Simulation summary

Crystal  Symmetry  Case  Method  Result
CsLiTaNbO6  R3m, no. 160  -  GGA-PBEsol  hole effective mass mh* harmonically averaged over directions 1.700 m_0; G_VRH 29.49 GPa; VRH Young's modulus 81.33 GPa; Hill-averaged Poisson ratio 0.379; polycrystalline longitudinal sound velocity 4.893 km/s
InGa3S4  P3m1  -  PBE+D3(BJ)  hole effective mass mh* harmonically averaged over directions 0.365 m_0
NaBiTi2O6  P4mm, no. 99  -  r2SCAN meta-GGA  hole effective mass mh* harmonically averaged over directions 0.563 m_0; relative energy E_rel (reference: P4/mmm structure) -43.20 meV per atom
MgCd2ZnO4  Pm  -0.8% biaxial strain in the (100) plane  GGA-PBEsol  hole effective mass mh* harmonically averaged over directions 0.358 m_0; E_strain 0.687 meV per atom; half-trace of the in-plane stress tensor (compression negative) -0.989 GPa